Computed values

chlorine interstitial defect in amorphous In-Ga-Zn oxide of metal composition In:Ga:Zn = 10:1:1, site-averaged by HISS (remark: a learned potential made the glass; not checked against measurements; a lower hop is often missed; one hop doesn't show how mobile it is) -> lowest Cl hopping barrier, q = -1 1.94 eV